Relaxed structures from a DFT study of Ca on Al's site next to interstitial H in AlN (P63mc)

They can include metastable forms, forms that only their symmetry keeps from distorting, and reference structures, such as a clean host or a free molecule. Many lattices were held, and may come from another functional. Learned potentials proposed many of the starting structures, and made any amorphous part.

A supercell with the defect (79 Al, 1 Ca, 1 H and 80 N atoms), relaxed in r2SCAN:
161
Lattice="-12.4285 0 0 6.2142 -5.3817 9.9579 -1.5536 13.4542 0" pbc="T T T"
Al -12.423 1.797 0.015
Al -9.321 1.795 0
Al -6.219 1.799 0.041
Al -10.872 4.483 0
Al -7.772 4.489 0
Al -4.674 4.484 0.013
Al -1.545 4.487 0.009
Al -12.426 7.178 0.006
Al -10.878 9.868 0.01
Al -1.554 9.863 0.005
Al -3.118 12.546 0.01
Al -6.214 12.55 0.042
Al -3.102 1.798 0.078
N -10.88 -0.888 1.887
N -7.759 -0.889 1.896
N -4.659 -0.928 1.942
N -1.56 -0.893 1.902
N -9.327 1.795 1.899
N -6.237 1.814 1.939
N 0.001 1.795 1.906
N -10.877 4.477 1.894
N -7.771 4.488 1.9
N -4.66 4.484 1.907
N -1.552 4.482 1.898
N -9.319 7.166 1.887
N -6.213 7.171 1.897
N -3.111 7.168 1.888
N -0.001 7.176 1.908
N -10.88 9.865 1.926
N -7.762 9.862 1.893
N -4.658 9.862 1.893
N -1.553 9.865 1.907
N -3.078 1.812 1.955
Al -10.875 0.901 2.491
Al -7.773 0.906 2.494
Al -4.663 0.896 2.453
Al -1.545 0.897 2.514
Al -9.321 3.587 2.489
Al -6.219 3.597 2.505
Al -3.104 3.599 2.514
Al -0.001 3.589 2.496
Al -10.868 6.27 2.477
Al -7.766 6.277 2.488
Al -4.661 6.278 2.493
Al -1.562 6.273 2.482
Al -9.305 8.955 2.458
Al -6.208 8.965 2.481
Al -3.114 8.96 2.478
Al -0.013 8.962 2.505
Al -4.657 11.65 2.504
Al -10.874 11.685 2.458
Al -7.77 11.652 2.495
Al -1.556 11.669 2.479
N -9.318 -1.76 4.351
N -6.222 -1.801 4.399
N -3.1 -1.799 4.4
N -0.001 -1.769 4.363
N -7.767 0.912 4.391
N -4.662 0.896 4.378
N -1.552 0.902 4.402
N 1.554 0.904 4.392
N -9.316 3.584 4.387
N -6.212 3.6 4.4
N -3.113 3.593 4.403
N -0.002 3.591 4.394
N -7.765 6.277 4.391
N -4.662 6.279 4.392
N -1.575 6.262 4.364
N 1.573 6.262 4.361
N -9.295 8.955 4.35
N -6.204 8.961 4.378
N -3.124 8.956 4.361
N -0.008 8.962 4.446
Al -10.85 9.882 4.807
Al -7.76 -0.867 4.96
Al -4.657 -0.893 4.969
Al -1.555 -0.889 4.988
Al 1.548 -0.892 4.966
Al -9.321 1.797 4.982
Al -6.205 1.802 4.969
Al -3.115 1.795 4.975
Al -0.002 1.797 4.985
Al -7.768 4.483 4.981
Al -4.661 4.491 4.989
Al -1.56 4.48 4.992
Al 1.559 4.476 4.981
Al -0.004 7.104 4.964
Al -9.322 7.167 4.965
Al -6.211 7.171 4.98
Al -3.106 7.175 4.979
Al -7.74 9.853 4.957
Al -4.657 9.861 4.983
Al -1.612 9.897 4.965
H -8.096 -2.883 6.396
N 3.486 -3.366 6.706
N -0.22 -3.45 6.793
N 0.005 6.905 6.791
N -6.176 -3.587 6.872
N -3.143 -3.586 6.877
N -7.735 -0.858 6.876
N -4.657 -0.888 6.873
N 1.543 -0.897 6.876
N -1.585 -0.845 6.88
N -6.203 1.809 6.875
N -3.124 1.799 6.879
N -0.003 1.792 6.88
N 3.115 1.776 6.882
N -1.58 4.438 6.887
N 1.582 4.424 6.877
N -7.766 4.476 6.882
N -4.665 4.493 6.888
N -9.328 7.162 6.877
N -6.219 7.171 6.884
N -3.105 7.178 6.882
Ca 0.092 9.017 7.378
Al -6.183 -1.78 7.475
Al -3.107 -1.79 7.46
Al -0.058 -1.76 7.467
Al 3.12 -1.653 7.512
Al -7.744 0.924 7.47
Al -4.661 0.9 7.466
Al -1.569 0.922 7.469
Al 1.544 0.907 7.468
Al -6.208 3.594 7.472
Al -3.125 3.579 7.476
Al -0.002 3.583 7.465
Al 3.121 3.564 7.475
Al -1.556 6.234 7.464
Al 1.551 6.206 7.465
Al -7.764 6.26 7.47
Al -4.655 6.282 7.474
Al -9.202 8.909 7.512
Al -6.2 8.964 7.473
Al -3.137 8.99 7.464
N -4.666 -4.483 9.37
N -1.555 -4.479 9.372
N 4.657 -4.485 9.378
N -6.214 -1.797 9.368
N -3.109 -1.793 9.365
N -0.006 -1.788 9.373
N 3.106 -1.794 9.377
N -4.665 0.895 9.369
N -1.556 0.903 9.368
N 1.553 0.892 9.366
N 4.666 0.897 9.369
N -6.214 3.59 9.375
N -3.115 3.588 9.381
N 0.001 3.584 9.366
N 3.113 3.581 9.373
N -7.773 6.277 9.37
N -4.66 6.28 9.379
N -1.551 6.276 9.371
N 1.553 6.27 9.369
N 1.563 -4.479 9.62
Al -3.109 1.791 9.953
Al -0.001 1.793 9.956
Al 3.106 1.788 9.956
Al -1.551 4.485 9.952
Al 1.554 4.479 9.956
Al -6.217 7.179 9.953
Al -3.096 7.183 9.951
